Calculated properties

PBEsol on HSE06 geometries run on C (space group Fd3̄m, no. 227), O–Mg defect pair (O_C–Mg_C), charge +1, spin 3/2, about Cs symmetry, nucleus: C with 4 C at 1.53 to 1.55 Å, 2.33 Å from the atom with the most spin, mean of 2 alike (remark: the ground state is unsure) finished: isotropic ¹³C hyperfine coupling a = 12.7 MHz, axial ¹³C hyperfine coupling b (A∥ = a + 2b) = 1.82 MHz, net spin on the atom (in its Voronoi cell) = 0.044 electrons
HSE06 + transition-state theory with a kT/h prefactor run on SiO₂/Si₀.₇₅Ge₀.₂₅(001) strained to Si, Si dangling bond (backed by two Si and one Ge, a model of the Pb1 centre) near the interface, 1.0 Å into the Si0.75Ge0.25 from interface 1, total charge 0, reaction: Si-F → bare Si + F in a nearby bond (remark: one path at one site in one model; the bonds that change differ from those named; not checked against measurements) finished: log10 of the forward rate per second (at 125 °C) = -15.6, log10 of the forward rate per second (at 400 °C) = -3.7, log10 of the reverse rate per second (at 125 °C) = 8.1, log10 of the reverse rate per second (at 400 °C) = 10.3